PBE run on barium titanate (Amm2, #38) finished: ΔE_f = -3.10 eV per atom; vs experimental value: BaTiO3 (tetragonal, P4mm): formation enthalpy = -1641 kJ/mol, or -3.402 eV/atom
PBE run on CuScO2 (P4/mmm) finished: ΔE_f = -1.78 eV per atom